Simulation summary

Ta on Mo's site in free-standing monolayer MoS2 (2H) under 4% biaxial tension; dielectric-dependent range-separated hybrid r2SCAN (remark: depends on the cell's size; a charge is only barely stable; such values missed their lab check); ε(+1/0) − Ev 0.04 eV; Ec − ε(+1/0) 1.72 eV; vacuum-referenced (+1/0) charge transition level -6.32 eV
α-quartz SiO2, defect pair of a C-on-O substitution and a P-on-Si substitution (CO–PSi), charge 0, spin 1/2, about C1 symmetry, nucleus: P with 3 O at 1.57 to 1.58 Å and 1 C at 1.64 Å, part of the defect, 1.64 Å from the atom with the most spin; r2SCAN on HSE06 geometries; spin-up minus spin-down electron count in the atom's Voronoi cell 0.055 electrons
interstitial H in amorphous In-Ga-Zn oxide (In:Ga:Zn = 1:3:6), 154-atom sample no. 3; HSE06 + transition-state theory with r2SCAN prefactors (remark: a learned potential made the glass; the activation energy is too high, to judge by measurements); common logarithm of the defect's effective diffusion coefficient in cm² s⁻¹, 400 °C, EF = EC, trapping at charge -1 included -10.5
antipolar orthorhombic (Pbca) Hf0.5Zr0.5O2 with Sb on 12.5% of the cation sites and compensating vacancies on 3.12% of the O sites, stress-free, one quasi-random Hf14Zr14Sb4O62 cell; r2SCAN (remark: not checked against measurements); shortest pseudocubic lattice parameter 5.081 Å; pseudocubic lattice parameter bpc, with apc ≤ bpc ≤ cpc 5.135 Å; longest cell edge in the pseudocubic setting 5.265 Å